DFT results

- hexagonal La₂O₃, strontium–nitrogen defect pair (Sr_La–N_O), charge state +3, 4-coordinated O site, C1 but close to Cs symmetry: RPBE at r²SCAN's lattice average N–O bond length over 2 bonds to the defect N 1.378 Å